First-principles data

r2SCAN+rVV10 run on H-terminated Ge(111) (one H per surface Ge atom), etch step (*Ge)SiF3 + HF(g) + H2O(g) → *GeH + H2O(g) + SiF4(g) (HF breaking the last Si-Ge back bond, with H2O as the proton's relay), periodic slab with a lateral area of 1.25 nm² finished: zero-point contribution to the pre-reaction co-adsorption energy of the two molecules = 0.17 eV
ωB97M-V//r2SCAN+rVV10 run on fivefold site of GaF3(01-12), ligand transfer F* + AlCl3 → Cl* + AlFCl2, which hands Cl to a top Ga atom (originally bonded to 5 F), lateral cell area of 2.01 nm² (remark: not checked against measurements; the ligand ends on another atom) finished: reaction energy from the most stable bound state found to the separated products = 2.59 eV
vdW-DF2 run on Cp2Mg on the clean W(110) surface, non-dissociative adsorption, θ = 0.88 nm⁻² (remark: partly dissociated, with a bond stretched by over 18%) finished: shortest bond from adsorbate Mg to surface W = 2.83 angstrom
r2SCAN+rVV10 run on hydroxylated α-Al2O3(0001), with 15.3 bridging OH per nm², reaction O-H* + O-Zn(OH)* → (O)2Zn* + H2O (condensation; following O-H* + ZnMe2 → O-ZnMe* + CH4 and then O-ZnMe* + H2O → O-Zn(OH)* + CH4; the grafted Zn is bonded to one O and two OH of the surface), periodic cell with a 1.37 nm² cross section finished: vacuum-aligned highest occupied eigenvalue of the slab in the final state without any gas-phase product = -5.60 eV, post-reaction slab LUMO (vs. vacuum, any volatile product removed) = -3.06 eV, change in outward dipole moment per cell from the pre-reaction to the post-reaction surface (any gaseous product removed) = 0.56 e Å